Calculated properties

With r²SCAN+rVV10, we obtain for Cu_6/Cl:Si(100)-(2×1), each dimer atom singly Cl-capped (lowest form found, unreacted with the surface) (remark: this method missed its lab check; an atom lies within the surface; includes the cost of raising sunken adatoms to the surface; a larger cell may hold a lower, longer shape; rests on an intact structure that is metastable against reacting with the surface) an Eb/n relative to isolated adatoms (positive = attractive) of 0.55 eV and an adatom detachment energy (one atom, final state an isolated adatom) of 0.59 eV.